First-principles data

Q: What does hybrid DFT (HSE06) give for Cu substituting for Ru in RuZnSn4 [I4/mcm] (1 of 4 replaced) (remark: doubtful)?
A: The DOS near EF (about ±0.4 eV) is 0.344 states/eV per atom.

Q: What does r²SCAN+SOC give for the (101) facet of Ag5Cu2 [I4/mmm] (11.3 Å slab) (remark: doubtful: it includes the strain energy of another functional's geometry)?
A: The E_surf is 1.17 J/m^2.

Task: estimate the hybrid DFT (HSE06) result for Te substituting for Cd in zinc blende CdSe (x_Te = 25%).
Answer: unit-cell parameter a 6.287 Å, average bond length at the dopant site (4 nearest neighbors) 2.980 Å and change in average atomic volume 6.839 %

Task: estimate the DFT (PBEsol) result for Pb substituting for Ga (site 1 of 6) in InGa6P7 [R3m] (1 of 18 replaced) (remark: doubtful: it relaxed to a cell whose proportions differ from the given one's by over 8%).
Answer: energy of substitution 2.15 eV

Q: What does DFT (LDA) give for the (100) facet of SrPdP [I41md] (6.3 Å slab)?
A: The work function φ is 3.06 eV.

Task: estimate the PBEsol+DMFT result for Mn4Co2SnSi [P-4m2].
Answer: maximum dynamically screened moment of a d shell in the paramagnetic state 3.075 μ_B and maximum short-time (τ = 0) d-shell moment 3.328 μ_B

Task: estimate the DFT (r2SCAN) result for the (11-20) facet of BiInF6 [R-3] (11.7 Å slab) (remark: doubtful: it includes the strain energy of another functional's geometry).
Answer: E_surf 0.54 J/m^2

Task: estimate the TM result for gamma-Ti3O5.
Answer: DOS near EF (about ±0.4 eV) 0.692 states/eV per atom

Q: What does HSE03+SOC give for the (101) facet of IrIn2 [I4/mcm] (8.5 Å slab) (remark: doubtful: it includes the strain energy of another functional's geometry)?
A: The E_surf is 0.84 J/m^2.

Task: estimate the DFT (r2SCAN) result for the (11-20) surface of Hf2PdP2 [P63/mmc] (7.8 Å film).
Answer: E_surf 1.41 J/m^2

Q: What does r²SCAN+SOC give for the (110) facet of SrCa2Au3 [P4/mmm] (12.9 Å slab)?
A: The DOS near EF (about ±0.2 eV) is 0.619 states/eV per atom.

Q: What does B3LYP give for β-V2O5 [P21/m]?
A: The theoretical widest DOS gap near the Fermi level EF is 3.185 eV and the theoretical highest occupied to lowest unoccupied eigenvalue gap is 3.185 eV.
When V2O5 (Pmmn) is measured, the band gap is 2.23 eV.